Simulation summary

r²SCAN with HSE06 band edges predicts that a tungsten disilicide/silicon(001) Schottky junction, with segregated C (remark: this method failed its lab check) has an E_c − E_F at the interface of 0.69 eV and an E_F − E_v at the interface of 0.43 eV.
r²SCAN with HSE06 band edges gives an Au3Cu/4H-SiC(0001) Schottky junction (remark: this method failed its lab check) an E_c − E_F at the interface of 1.58 eV and an E_F − E_v at the interface of 1.56 eV.
r²SCAN+rVV10 with HSE06 band edges gives Fd-3m MgCu2(111) on Fm-3m GeTe(111) (remark: this method failed a lab check: a barrier's change between two metals on one substrate) an E_c − E_F at the interface of 0.37 eV and an E_F − E_v at the interface of -0.09 eV.
r²SCAN+rVV10 with HSE06 band edges predicts that Fm-3m HfC(100) on I4/mmm Rb2HgO2(001) (remark: this method failed a lab check: a barrier's change between two metals on one substrate) has an E_c − E_F at the interface of 2.60 eV and an E_F − E_v at the interface of 0.79 eV.
r2SCAN meta-GGA gives Se dopant on the interfacial P site of the TiN(001)/InP(001) contact (impurity sheet density 1.43×10¹⁴ cm⁻²) (remark: the Fermi level reaches a band edge; a lone dopant may differ; an idealized interface; this method failed its lab check on Si and Ge) an electron barrier height of 0.26 eV and a hole barrier height of 0.77 eV.
r²SCAN+rVV10 with HSE06 band edges gives Fm-3m NbC(100) on P-4m2 AlInP2(112) [zincblende (110)] (remark: this method failed a lab check: a barrier's change between two metals on one substrate) an E_c − E_F at the interface of 1.15 eV and an E_F − E_v at the interface of 1.04 eV.
r²SCAN+rVV10 with HSE06 band edges predicts that the cadmium(10-10)/ML palladium diselenide contact (remark: this method failed a lab check: a barrier's change between two contacts, against spectra) has an E_c − E_F at the interface of 0.663 eV and an E_F − E_v at the interface of 1.582 eV.
r²SCAN+rVV10 with HSE06 band edges predicts that the Pnma platinum silicide (011)/R-3 calcium hexafluoroplatinate (01-12) interface (remark: this method failed a lab check: a barrier's change between two metals on one substrate) has an E_c − E_F at the interface of 1.90 eV and an E_F − E_v at the interface of 2.75 eV.
r²SCAN with hybrid band edges gives amorphous Sr0.8Mg0.2O/4H-SiC (remark: a learned potential made the glass; this method failed a lab check: barrier for electrons) a CBO (Sr0.8Mg0.2O minus 4H-SiC) of -0.176 eV.
r²SCAN with HSE06 band edges gives ScNiGa2 on AlP(001) (remark: this method failed its lab check) an E_c − E_F at the interface of 0.49 eV and an E_F − E_v at the interface of 1.77 eV.
r²SCAN with HSE06 band edges gives a VAu2/zinc oxide (10-10) Schottky junction (remark: this method failed its lab check) an E_c − E_F at the interface of -0.14 eV and an E_F − E_v at the interface of 2.64 eV.
r²SCAN with HSE06 band edges gives an YPt2/silicon(111) Schottky junction (remark: this method failed its lab check) an E_c − E_F at the interface of 0.56 eV and an E_F − E_v at the interface of 0.56 eV.